r2SCAN shifted to the HSE06 gap gives CsCuF6 (R-3m) a refractive index in the long-wavelength limit of 1.85, a clamped-ion dielectric permittivity ε(∞) of 3.41, an optical constant n at 589 nm of 1.99, a long-wavelength birefringence of 0.050, a birefringence (λ = 589 nm) of 0.069 and an Abbe value of 6.6. hybrid DFT (HSE06) gives Pb8Zn(BO3)6 (R-3) a computed minimum vertical gap between the valence and conduction bands of 4.19 eV, a computed E_g^SOC of 3.89 eV and a computed direct gap E_g,dir with spin-orbit coupling included of 4.06 eV.